* monoclinic HfO2 (P21/c), Ba on Hf's site next to interstitial F, in its lowest form at each charge: r²SCAN (remark: not checked against measurements) minimum principal component of the elastic dipole tensor, charge state -3, Fermi level at the valence band maximum (positive for expansion) 27.7 eV, intermediate principal value of the elastic dipole tensor (positive = expansive) for charge state -3, Fermi level at the VBM 30.4 eV, P1 in the -3 charge state for EF = Ev (elastic dipole principal values ordered P1 ≥ P2 ≥ P3, positive for dilatation of the crystal) 41.4 eV
* clean (100) surface of silicon with buckled dimers in a p(2×2) arrangement, one impact of a neutral 25 eV Kr atom, at normal incidence, lateral offsets 1.79 Å from Si at the top and 0.84 Å from Si 1.4 Å down from the top, surface at 0 K: RPBE on r²SCAN geometries (remark: not checked against measurements; not converged with the k-mesh; one trajectory, not a mean) net impact-induced energy change after slab relaxation, counting departed species at rest and taking the unimpacted slab plus free projectile as zero 2.04 eV
* shorted MIM capacitor with a wurtzite Zn₀.₆₇Mg₀.₃₃O(0001) dielectric and Au(111) electrodes, 8 cation layers, cation-ordered alloy with the minority species in zigzag chains, face-centered cubic Au strained into lattice match with the film, sharp-interface monodomain model, layers indexed from the interface at the tail of P: r²SCAN+rVV10 (remark: not checked against measurements; an electrode reconstructed) out-of-plane polar shift between the cation and anion sublattices at cation layer 1 0.55 angstrom, out-of-plane polar shift between the cation and anion sublattices at cation layer 2 0.58 angstrom, out-of-plane polar shift between the cation and anion sublattices at cation layer 3 0.59 angstrom, out-of-plane polar shift between the cation and anion sublattices at cation layer 4 0.59 angstrom, out-of-plane polar shift between the cation and anion sublattices at cation layer 5 0.59 angstrom, out-of-plane polar shift between the cation and anion sublattices at cation layer 6 0.59 angstrom
* amorphous sp²-bonded BN, reaction B-N + HCl → B-Cl + H-N of one molecule with one B-N bond, at one 1.44 Å bond picked as typical, with the attacked B bonded to 3 N, and the leaving N to 3 B at angles of 110° and 119° to the bond: r²SCAN+rVV10 (remark: this method missed its lab check on reaction energies; the glass is a bond-switching model) change in Gibbs free energy on reaction at 1 bar per gaseous species and 25 °C 1.76 eV, change in Gibbs free energy on reaction at 1 bar per gaseous species and 400 °C 2.38 eV, change in Gibbs free energy on reaction at 1 bar per gaseous species and 900 °C 3.17 eV
* amorphous AlN, reaction Al-N + CH3OH → Al-OCH3 + H-N of one molecule with one Al-N bond, at one 1.86 Å bond picked for a low transition state, with the attacked Al bonded to 4 N, and the leaving N to 4 Al at angles of 86°, 107° and 162° to the bond, in the product: r²SCAN+rVV10 (remark: a learned potential made the glass; other bonds change too; the molecule falls apart with no barrier; the attacked bond doesn't fully break) interatomic distance from the attacked Al center to the leaving-group N 2.08 angstrom, Al···O separation of the attacked centre and the guest molecule's O 2.00 angstrom, interatomic distance between the reacting molecule's O and the migrating H 2.43 angstrom, distance of the transferred hydrogen atom from the leaving nitrogen atom 1.04 angstrom
* TiN(100) partially O-substituted on the N sublattice at 11.2 per nm², initially bare, recoil ejection of TiO from the surface, outward-normal kick to the whole TiO group incl. shared ligands, 4 Ti-O and 3 O-Ti bonds to the surface, Ti 0.88 Å below the highest atom, 0.71 nm² cell, 0 K: r²SCAN average QTAIM charge of the Ti atoms directly bonded to it before the impulse 1.47 e
* RuTi (Pm3̄m, no. 221), gallium-on-ruthenium substitution: RPBE on r²SCAN geometries (remark: not checked against measurements) dissolution energy of Ga with elemental bulk Ga and Ru as reference states 1.00 eV
* a-InGaO (In:Ga = 1:1), O atom (bonded to 2 In and 1 Ga; 2.95 Å from the defect) at an O vacancy holding one H (charge +1; as H on metal; the missing O was bonded to 3 Ga; nearest metals Ga at 1.7 Å, Ga at 2.0 Å, Ga at 2.3 Å, Ga at 3.3 Å and In at 3.5 Å): LAK on r²SCAN geometries (remark: such values missed their lab check; a learned potential made the glass) C_Q (e²qQ/h) of ¹⁷O 6.22 MHz
* initially bare Pd(111), after adsorbing 11.4 O per nm², reaction O(g) → O(surface), 0.79 nm² cell: r²SCAN+rVV10 (remark: this method missed its lab check; a rebuilt layer, which a real surface needn't reach; its electronic state is in doubt; r2SCAN+rVV10's magnetism here may be an artefact) mean differential reaction energy over the range from zero to this coverage -3.82 eV
* the gas-phase dissociation TiCl4(AsH3)⁻ (in loosely held pieces) → TiCl3(AsH3)⁻ + Cl: ωB97M-V//ωB97X-D3(BJ) (remark: not checked against measurements; unsure, as CCSD(T) disagrees) fragmentation energy at 0 K 4.27 eV
* amorphous In-Ga-Zn-O (In:Ga:Zn = 1:4:1), Zn atom (bonded to 4 O; 3.63 Å from the defect) at interstitial H (charge -1; as H on metal; nearest metals Zn at 1.7 Å, In at 1.8 Å, Ga at 2.8 Å, Ga at 2.9 Å and Ga at 3.4 Å): r²SCAN (remark: not checked against measurements; a learned potential made the glass; usually not the lowest form at this charge; without the cell's charged background, about 0.2 eV higher per unit of positive charge; with the core hole its sign may differ) initial-state Zn 1s core-level shift (CLS) from the mean Zn binding energy in the defect-free film -0.39 eV, initial-state chemical shift of the Zn 1s XPS binding energy from the same atom's defect-free value 0.12 eV
* the aqueous cleavage of the Si-O bond of Si(OH)3-OAl(OH)2(H2O) (a cluster model of a silicate of Al) by water, 3 further explicit waters, in pure water, associative path: r²SCAN-D4/SMD//B3LYP-D4 (remark: this method missed its lab check; includes the metal's uptake of water; the metal may hold too few waters; forms with a further bridge, which can be much lower, were left out) ΔG‡(TS2, H transfer) measured from the separated reactants at 25 °C 41.0 kJ/mol
* polar orthorhombic Pca21 phase of ZrO₂ in which aluminum replaces 12.5% of the cations, filling consecutive cation planes normal to c one at a time, and 3.12% of the oxygen atoms are removed for charge balance, relaxed lattice, Zr₂₈Al₄O₆₂ simulation cell: r²SCAN+rVV10 (remark: the polar phase is strongly distorted) ECN(Al) 4.5, mean bond length at Al sites 1.844 angstrom, ECN(Zr) 6.4, mean bond length at Zr sites 2.134 angstrom, ECN(O) 3.1, mean bond length at O sites 2.085 angstrom
* the aqueous cleavage of the Zr-O bond of ZrF3-OSi(OH)3 (a cluster model of a silicate of Zr) by HF2⁻, 3 further explicit waters, etchant at 1 mol/L, an alternative to the lowest path found, a path on which the metal first binds the new group: ωB97M-V/SMD//B3LYP-D4 (remark: this method missed its lab check; the metal has fewer neighbors than in many solids, so may react far more easily than its film; the metal may hold too few waters; ωB97M-V's barriers on metals are below measured ones; forms with a further bridge, which can be much lower, were left out) ΔG‡ at 25 °C (maximum rise in G from the reactants or any prior minimum) 36.2 kJ/mol
* aqueous reaction SiF₂NH(SiH₂NH)₃ (ring cluster model of silicon nitride) + H₃PO₄ with Si–N cleavage at SiF₂-NH, explicit solvation by 3 further H2O, 1 mol dm⁻³ etchant, by an associative mechanism: PBE0-D3(BJ)/SMD//B3LYP-D4 (remark: this method missed its lab check; ωB97M-V's Si-N barriers are far below those from measured etch rates) ΔG‡ at 25 °C (maximum rise in G from the reactants or any prior minimum) 47.3 kJ/mol, base-10 logarithm of the per-bond Eyring rate in s⁻¹ at 25 °C and an etchant concentration of 1 mol L⁻¹ 4.5
* t-Hf₀.₇₅Zr₀.₂₅O₂:Ga (P42/nmc) with 12.5% Ga on the cation sublattice and 3.12% charge-compensating V_O on the O sublattice, fully relaxed Hf₂₁Zr₇Ga₄O₆₂ supercell, one special quasi-random structure: r²SCAN+rVV10 (remark: the tetragonal cell is distorted, and is tetragonal only on average) ECN(Ga) 4.4, mean bond length at Ga sites 1.912 angstrom, ECN(Hf) 6.6, mean bond length at Hf sites 2.129 angstrom, ECN(Zr) 6.7, mean bond length at Zr sites 2.144 angstrom
* SiHF-Si + ClO⁻ reaction (aqueous Si-Si oxidation, Si(100) modeled as an edge of the H-terminated Si10 cage), 3 extra explicit H2O, [etchant] = 1 M, multistep oxidation pathway: ωB97M-V/C-PCM//B3LYP-D4 (remark: this method missed its lab check; only the oxidant's O transfer was searched, and its Cl transfer may be much faster) ΔG‡ at 25 °C (maximum rise in G from the reactants or any prior minimum) 36.6 kJ/mol, base-10 logarithm of the per-bond Eyring rate in s⁻¹ at 25 °C and an etchant concentration of 1 mol L⁻¹ 6.4
* gaseous SBr2, name: sulfur dibromide: binary-encounter-Bethe (BEB) theory on G0W0 levels//ωB97X-D3(BJ) (remark: not checked against measurements) electron-impact total ionization cross section (TICS) at 70 eV 12.2 Å², electron-impact total ionization cross section (TICS) at 100 eV 11.4 Å², electron-impact total ionization cross section (TICS) at 200 eV 8.44 Å², electron-impact total ionization cross section (TICS) at 500 eV 4.69 Å², electron-impact total ionization cross section (TICS) at 1000 eV 2.78 Å²
* Si2N2O, recoiling N atom, sinoite structure, axes c < b < a, bonded to 3 Si, 200-atom cell at 0 K, kicked about 3° off [001], 63° from pointing at a bonded neighbour, on a line that passes 0.2 Å from the N atom 4.8 Å ahead: r²SCAN molecular dynamics (remark: not checked against measurements) total formation energy of the relaxed defects left by a recoil of 61.6 eV 7.96 eV
* orthorhombic YF3 (Pnma), interstitial Ar, with the pure elements as reservoirs: r²SCAN with HSE06 band edges (remark: a lower state may be missing; not checked against measurements) defect formation energy at mid-gap 5.16 eV, most stable charge state with the Fermi level at midgap 0.00 e
* (0001) surface of β-Si₃N₄ bearing 6.0 NH₂ and 6.0 NH per square nanometer, band of the antisymmetric N-B stretch of BH2 bonded to B and N (2 modes per cell) at the reacting site after the step N-H* + B2H6 → N-B2H5* + H2, 1.5 nm² per periodic cell: GGA-PBEsol (remark: the product may have lower forms) avg. bond length (stretching bonds) 1.544 angstrom
* anatase TiO₂ co-doped with 1 Dy and 1 Ta on Ti sites per 16 formula units, lowest-energy configuration found, zero stress, space group P1, axes of the ideal anatase cell with a ≤ b: PBEsol on r²SCAN+rVV10 geometries (remark: not checked against measurements) mean Z*aa(Ti) 6.29 e, mean Born charge of titanium in the b direction 6.36 e, mean Born effective charge Z*cc of Ti 5.50 e, mean Z*aa(Dy) 4.37 e, mean Born charge of dysprosium in the b direction 4.36 e, mean Born effective charge Z*cc of Dy 4.23 e
* bare Ge(100), with buckled dimers (p(2×2)), C atom (in CH3In; bonded to 3 H and In) of the adsorbed product of the step InMe2* → InMe* + Me* (earlier: InMe3 dissociates at its bond to Me), coverage 0.78 per nm²: HSE06 ΔSCF on r²SCAN+rVV10 geometries (remark: its lab check passed, but had no case like this; the product may have lower forms) EB(C 1s) (adsorbate-free surface E_vac = 0, calibrated to one experimental line) 288.24 eV
* interstitial O near the interface of orthorhombic Hf0.5Zr0.5O2(100) on amorphous SiO2, 1.2 Å into the amorphous SiO2 from interface 1, bonded to 1 O + 1 Si at charge +2, bonded to 1 Hf + 1 Si at charge -2, Fermi level at the VBM of orthorhombic Hf0.5Zr0.5O2, against O2 molecules: HSE (remark: one site in one model; not checked against measurements) defect formation energy E_f for q = 0 0.95 eV, defect formation energy E_f for q = -1 3.69 eV